Simulation summary

- baddeleyite-type HfO2, interstitial Ru atom, charge +2, spin 1, about Ci symmetry, nucleus: Ru with 4 O at 2.00 Å and 2 Hf at 2.56 to 2.57 Å, part of the defect and with the most spin: r²SCAN on HSE06 geometries (remark: not checked against measurements; the ground state is unsure) C_Q(¹⁰¹Ru) 182 MHz